Simulation summary

formula; system; method; remark; result
amorphous HfO2 with 6.7 OH per 100 Å² of surface; "reaction MoO2Cl2 → MoO2Cl* + Cl* at a full inhibitor layer of butylphosphonic acid (bound by BuPO3H2 + OH* → PC4H10O3* + H2O; 3.3 per nm²), less one molecule per cell,, 1.19 nm² supercell"; r²SCAN+rVV10; one patch of a glass that a learned potential made; "Bader net atomic charge of the reacting O at the saddle point -1.28 e; Bader net atomic charge of the reacting Hf at the saddle point 2.69 e; Bader net atomic charge of the reacting Mo at the saddle point 2.60 e; Bader net atomic charge of the reacting Cl at the saddle point -0.69 e"
amorphous InGaZnO4 with 6.9 OH per 100 Å² of surface; "reaction MoO2Cl2 → MoO2Cl* + Cl* at a full inhibitor layer of butanethiol (bound by BuSH + OH* → C4H9S* + H2O; 5.2 per nm²), 1.16 nm² supercell"; r²SCAN+rVV10; "an unconfirmed saddle; one patch of a glass that a learned potential made; the slab has a lower form"; "Bader net atomic charge of the reacting O at the saddle point -1.26 e; Bader net atomic charge of the reacting Zn at the saddle point 1.16 e; Bader net atomic charge of the reacting Mo at the saddle point 2.58 e; Bader net atomic charge of the reacting Cl at the saddle point -0.63 e"
amorphous SiO2 with 4.1 OH per 100 Å² of surface; "reaction MoF6 → MoF5* + F* at a full inhibitor layer of trimethoxy(propyl)silane (bound by Si(nPr)(OMe)3 + H* → SiC5H13O2* + CH4O; 2.8 per nm²), 1.45 nm² supercell"; r²SCAN+rVV10; "an inhibitor lifts off the surface, over an unknown barrier; an unconfirmed saddle; includes a rearrangement of the surface; one patch of a glass that a learned potential made; the slab has a lower form"; "Bader net atomic charge of the reacting O at the saddle point -1.58 e; Bader net atomic charge of the reacting Si at the saddle point 3.34 e; Bader net atomic charge of the reacting Mo at the saddle point 3.18 e; Bader net atomic charge of the reacting F at the saddle point -0.67 e"
amorphous Al2O3 with 7.2 OH per 100 Å² of surface; "reaction O-H* + Mo(PhEt)2 → O-Mo(PhEt)(PhEt·H)* (Mo(PhEt)2 = bis(ethylbenzene)molybdenum) at a full inhibitor layer of (dimethylamino)trimethylsilane (bound by SiMe3(NMe2) + H* → SiC3H9* + C2H7N; 2.7 per nm²), less one molecule per cell,, 1.11 nm² supercell"; r²SCAN+rVV10; "one patch of a glass that a learned potential made; the slab has a lower form"; "Bader net atomic charge of the reacting O at the saddle point -1.36 e; Bader net atomic charge of the reacting H at the saddle point 0.37 e; Bader net atomic charge of the reacting Mo at the saddle point 1.27 e; Bader net atomic charge of the reacting C at the saddle point -0.12 e"
hydroxylated monoclinic ZrO2(-111) with 4.5 bridging OH nm⁻²; reaction O-H* + MoCl5 → O-MoCl4* + HCl, 1.33 nm² supercell; r²SCAN+rVV10; -; "Bader net atomic charge of the reacting O at the saddle point -1.14 e; Bader net atomic charge of the reacting H at the saddle point 0.58 e; Bader net atomic charge of the reacting Mo at the saddle point 2.25 e; Bader net atomic charge of the reacting Cl at the saddle point -0.62 e"
amorphous TiO2 with 4.1 OH per 100 Å² of surface; "reaction O-H* + MoO2Cl2 → O-MoO2Cl* + HCl at a full inhibitor layer of aniline (bound by aniline + OH* → C6H6N* + H2O; 2.7 per nm²), less one molecule per cell,, 1.46 nm² supercell"; r²SCAN+rVV10; one patch of a glass that a learned potential made; "Bader net atomic charge of the reacting O at the saddle point -1.13 e; Bader net atomic charge of the reacting H at the saddle point 0.50 e; Bader net atomic charge of the reacting Mo at the saddle point 2.59 e; Bader net atomic charge of the reacting Cl at the saddle point -0.53 e"
hydroxylated ZnO (wurtzite) (0001), 5.6 bridging OH/nm^2; reaction O-H* + SiMe3(NMe2) → O-SiMe3* + HNMe2 (first ligand exchange), 1.08 nm² surface cell; r²SCAN+rVV10; the polar slab has an unscreened field; "Bader net atomic charge on the reacting O atom, transition state -1.46 e; Bader net atomic charge on the reacting H atom, transition state 0.61 e; Bader net atomic charge on the reacting Si atom, transition state 3.01 e; Bader net atomic charge on the reacting N atom, transition state -1.21 e"
bare Cu(111); "reaction [C4H9O3P]H* + Hf(NMe2)4 → [C4H9O3P]Hf(NMe2)3* + HNMe2 (Hf(NMe2)4 = tetrakis(dimethylamido)hafnium) at a full inhibitor layer of butylphosphonic acid (bound by BuPO3H2 → PC4H10O3* + ½ H2; 5.4 per nm²), less one molecule per cell,, 1.48 nm² cell"; r²SCAN+rVV10; the reference layer relaxed to a lower form; "Bader net atomic charge of the reacting O at the saddle point -1.55 e; Bader net atomic charge of the reacting H at the saddle point 0.47 e; Bader net atomic charge of the reacting Hf at the saddle point 2.43 e; Bader net atomic charge of the reacting N at the saddle point -1.20 e"
Cu2O(100) with 5.6 bridging OH/nm² (model of native copper oxide); reaction OH* + H2 → H* + H2O, 1.43 nm² supercell; r²SCAN+rVV10; -; Bader net atomic charge of the reacting O at the saddle point -1.18 e
Ru(0001) (clean surface); "reaction [C2H3O2]* + Ru(dmbd)(CO)3 → [C2H3O2]Ru(dmbd)(CO)2* + CO (Ru(dmbd)(CO)3 = tricarbonyl(2,3-dimethylbutadiene)ruthenium) at a full inhibitor layer of acetic acid (bound by AcOH → C2H3O2* + ½ H2; 7.6 per nm²), 1.57 nm² supercell"; r²SCAN+rVV10; an unconfirmed saddle; "Bader net atomic charge of the reacting O at the saddle point -1.25 e; Bader net atomic charge of the reacting Ru at the saddle point 0.90 e; Bader net atomic charge of the reacting C at the saddle point 1.11 e"
amorphous Ta2O5 with 4.7 OH per 100 Å² of surface; "reaction O-H* + HfCl4 → O-HfCl3* + HCl at a full inhibitor layer of acetic acid (bound by AcOH + OH* → C2H3O2* + H2O; 3.9 per nm²), less one molecule per cell,, 1.27 nm² supercell"; r²SCAN+rVV10; "one patch of a glass that a learned potential made; the slab has a lower form"; "Bader net atomic charge of the reacting O at the saddle point -1.30 e; Bader net atomic charge of the reacting H at the saddle point 0.45 e; Bader net atomic charge of the reacting Hf at the saddle point 2.55 e; Bader net atomic charge of the reacting Cl at the saddle point -0.49 e"